r2SCAN meta-GGA predicts that a Ga atom (bonded to 4 O; 3.10 Å from the defect) at an O vacancy holding two H (charge 0; as two H on metals; the missing O was bonded to 2 Ga and 1 Zn; nearest metals Ga at 1.9 Å, Zn at 2.1 Å, Ga at 2.5 Å, Ga at 3.1 Å and Zn at 3.4 Å) in InGaZnO4 (amorphous) (remark: not checked against measurements; a learned potential made the glass; with the core hole its sign may differ) has an initial-state chemical shift of the Ga 1s binding energy from its mean in the defect-free film of 0.18 eV and an initial-state ΔBE(Ga 1s) vs. the same atom without the defect of 0.20 eV.